{"compound": "RbMnCl3", "space_group": "Pm-3m", "method": "r2SCAN+U+rVV10", "ΔHf [eV/atom]": -1.94, "experiment": "RbMnCl3 (hexagonal, hexagonal BaTiO3 type, P63/mmc): formation enthalpy -224.7 kcal/mol (298 K, solution calorimetry)"}